Simulation summary

formula & symmetry & case & theory & remark & result \\
\hline
Hf replacing In, plus added H, near the interface of an amorphous HfO$_{2}$ layer on amorphous In$_{2}$O$_{3}$ & - & 3.0 Å into the a-In$_{2}$O$_{3}$ from interface 1 & DFT-r2SCAN & one site in one model; this method missed its lab check & O–H interatomic distance, q = +4 1.009 Å; harmonic O-H stretch wavenumber, charge state +4 2871 cm^-1; harmonic O–D stretching frequency, charge state +4 2090 cm^-1 \\
amorphous InGaZnO$_{4}$ quenched at 270 K/ps & - & Ga atom (bonded to 4 O; 3.20 Å from the defect) at interstitial H (charge -1; as H on metal; nearest metals Ga at 1.6 Å, Zn at 3.0 Å, In at 3.0 Å, Zn at 3.1 Å and Ga at 3.2 Å) & DFT-r2SCAN & such values missed their lab check; a learned potential made the glass; usually not the lowest form at this charge; includes a lasting rearrangement of the glass & NQCC C_Q for Ga-71 -19.8 MHz; asymmetry parameter of the nuclear quadrupole interaction 0.56 \\
rutile magnesium fluoride & P4$_{2}$/mnm, #136 & P on the Mg site, under the most favourable growth conditions for the dopant, Δμ_P = 0 eV and Δμ_Mg = -4.81 eV relative to the elemental phases & r²SCAN with HSE06 band edges & an unsure finite-size correction; not checked against measurements & E$_{f}$(q = +3, E$_{F}$ = E$_{VBM}$) -8.56 eV; E$_{f}$(q = +2, E$_{F}$ = E$_{VBM}$) -4.52 eV; E$_{f}$(q = -3, E$_{F}$ = E$_{VBM}$) 28.19 eV \\
zinc blende Si$_{0.5}$Ge$_{0.5}$ & F$\bar{4}$3m, #216 & Cu on the Si site, an ordered alloy, charge 0, spin 1/2, about Cs symmetry, nucleus: Si with 4 Ge at 2.40 to 2.41 Å, 2.4 Å from the atom with the most spin & r²SCAN on HSE06 geometries & not the lowest state that a search found; not HSE06's ground state; probably depends on the cell's size; a mean over unlike nuclei or directions; sensitive to the k-mesh; the isotropic part lacks core polarization & Fermi-contact hyperfine coupling a for silicon-29 -12.7 MHz; A$_{dip}$(²⁹Si) (A∥ = A$_{iso}$ + 2A_dip) -3.69 MHz \\
the gas-phase dissociative electron attachment e⁻ + HfCp2(OMe)2 → HfCp(OMe)2 + Cp⁻ & - & - & PBE0-D3(BJ)//ωB97X-D3(BJ) & not checked against measurements & thermodynamic energy threshold E$_{thr}$ at 0 K 1.79 eV \\
Ti-doped polar orthorhombic HfO$_{2}$ (Pca2₁) with Ti on 9.38% of cation sites & - & zero stress, one Hf$_{29}$Ti$_{3}$O$_{64}$ special quasirandom structure (SQS) & DFT-r2SCAN & not checked against measurements & cell parameter a 5.252 Å; b 5.002 Å; lattice parameter c 5.043 Å \\
bcc Mo(110) / about 7 Å of melt-quenched MoO2 / fcc Rh(111) junction & - & the lowest in energy of 3 small samples, listed from the bottom up, matched at 14:15 surface cells, strained by up to 1.7%, each crystal's close-packed rows turned from the last one's by 11° & r²SCAN + Landauer transport & this method missed its lab check on sharp joins of pure metals; a learned potential made the glass & spin-up channel area-specific resistance 24.8 fΩ m²; spin-down RA product 40.9 fΩ m² \\
aqueous-phase oxidation of the germanium–hydrogen bond of Ge(GeH$_{3}$)$_{2}$F-H, a cluster representing germanium, by peroxyacetic acid & - & 3 extra explicit H2O, [etchant] = 1 M, multistep oxidation pathway & ωB97M-V/C-PCM//B3LYP-D4 & this method missed its lab check; no saddle was found, so a constrained structure stands in for it & Gibbs energy of activation Δ‡G for TS1 measured from the isolated reactants (formation of the Ge-O bond, 25 °C) 45.2 kJ mol⁻¹ \\